DFT results

Compound, Space group, System, Theory, Calculated band gap Eg [eV]
SrAuCuSi2, I-4m2, "(100) surface, 4.2 Å film", r2SCAN+SOC, 0.00
As2LaMg2, -, "(10-11) thin film, approximately 10 Å thick, indexed in the ordered unit cell, with Sb on the outermost As sites", DFT (PBEsol), 0.00
AuCo2Sc4, -, "(0001) thin film, approximately 14 Å thick, indexed in the ordered unit cell, with Y on the outermost Sc sites", HSE06 hybrid DFT, 0.00
Ta5W4Zn, P4/mmm, -, DFT (PBEsol), 0.00
ordered MgSe0.75S0.25, "R3m, No. 160", -, r2SCAN meta-GGA, 3.27
Ag3InSn2, "Cmcm, No. 63", "(010) face, t_film = 8.5 Å", HSE06 hybrid DFT, 0.00
ordered FeSi0.75Ge1.25, "C2, No. 5", -, r2SCAN meta-GGA, 0.37
CaTi2N3, Immm, -, r2SCAN meta-GGA, 0.00